First-principles data

Mo(CH2CHCH2)4 adsorbed on Mo(110) precovered with 9.1 NH per nm², 1.75 nm² cell by rev-vdW-DF2 (remark: this method missed its lab check on clean surfaces; the layer rearranges into a higher form than its reference, and a lower one may exist; the layer has a lower arrangement that the search missed) → adsorption energy E_ads (negative = bound) -1.42 eV, E_ads − E_ads(clean surface), positive if weaker 1.00 eV
SiH3N(CH3)2 adsorbed on Si-terminated CoSi2(111) precovered with 3.4 (EtCp) per nm², 1.49 nm² cell by optB88-vdW//rev-vdW-DF2 (remark: the same calculation in rev-vdW-DF2 missed its lab check on clean surfaces; the layer has a lower arrangement that the search missed) → adsorption energy E_ads (negative = bound) -0.56 eV
SiHCl3 adsorbed on (112)-oriented, Si-terminated tetragonal WSi2 after predeposition of 14.5 Si atoms per nm², surface cell area 1.24 nm² by rev-vdW-DF2 (remark: this method missed its lab check on clean surfaces; an adsorbed state may be short-lived; the search may have missed a lower arrangement of the layer) → adsorption energy E_ads (negative = bound) -0.42 eV, E_ads − E_ads(clean surface), positive if weaker -0.02 eV
Hacac adsorbed on Al/Ru-terminated RuAl(110), Hacac: acetylacetone (enol) by r2SCAN+rVV10//rev-vdW-DF2 (remark: the same calculation in rev-vdW-DF2 missed its lab check; the slab's lower magnetic state isn't used) → adsorption energy E_ads (negative = bound) -2.00 eV, E_form (ref. CH4(g), H2O(g), H2(g)) 4.02 eV
HCN adsorbate on the CoAl(110) slab with mixed Al–Co termination and a pre-existing I adlayer of 2.2 atoms/nm², surface cell area 0.91 nm² by optB88-vdW//rev-vdW-DF2 (remark: the same calculation in rev-vdW-DF2 missed its lab check on clean surfaces) → adsorption energy E_ads (negative = bound) -2.23 eV, E_ads − E_ads(clean surface), positive if weaker -0.06 eV
CoCp2 adsorbed on fluorinated bixbyite In2O3(111), with 3.4 bridging F per nm², non-dissociative adsorption, θ = 0.56 nm⁻² by r2SCAN+rVV10 (remark: not checked against measurements; a self-trapped state could be lower; the gap nearly closes, so it's sensitive to the cell and method; a bond of the surface opens) → adsorption energy (negative if bound) -1.52 eV
ZrCp(NMe2)3 adsorbed on bare In0.5Ga0.5As(110), coverage 0.51 per nm², intact by HSE06-D3//r2SCAN+rVV10 (remark: the same calculation in r2SCAN+rVV10 missed its lab check; the alloy is an ordered stand-in) → adsorption energy (negative if bound) -1.83 eV
Zr(CH3)2Cp2 adsorbed on Al-terminated D023-ZrAl3(110) by rev-vdW-DF2 (remark: this method missed its lab check) → adsorption energy E_ads (negative = bound) -0.76 eV, formation energy relative to Zr(s), CH4(g) and H2(g) 10.13 eV
MoOCl4 on Si-terminated tetragonal MoSi2(112) in the presence of preadsorbed chlorine (6.5 × 10¹⁴ atoms/cm²), surface cell area 1.24 nm² by RPBE//rev-vdW-DF2 (remark: the same calculation in rev-vdW-DF2 missed its lab check on clean surfaces; the surface itself rearranges; the layer rearranges into a higher form than its reference, and a lower one may exist; an adsorbed state may be short-lived; may include a further rebuilding of the surface) → adsorption energy E_ads (negative = bound) 0.28 eV
NF3 on unpassivated, bare Pd(111), non-dissociative adsorption, θ = 0.95 nm⁻² by r2SCAN+rVV10 (remark: this method missed its lab check; at best metastable, as a reacted form is lower in r2SCAN+rVV10) → adsorption energy (negative if bound) -0.42 eV
Al(EtCp)(CH3)2 adsorbed on Al-terminated NiAl(100) by optB88-vdW//rev-vdW-DF2 (remark: the same calculation in rev-vdW-DF2 missed its lab check; an adsorbate's ring lies on the surface, and has nearly left its metal) → adsorption energy E_ads (negative = bound) -2.95 eV, formation energy relative to Al(s), CH4(g) and H2(g) 5.05 eV
MoCl4* on Si-terminated Mo3Si(110) precovered by CH3* at 7.4 nm⁻², surface cell area 1.35 nm² by RPBE//rev-vdW-DF2 (remark: the same calculation in rev-vdW-DF2 missed its lab check on clean surfaces; the layer has a lower arrangement that the search missed) → adsorption energy E_ads (negative = bound) 0.22 eV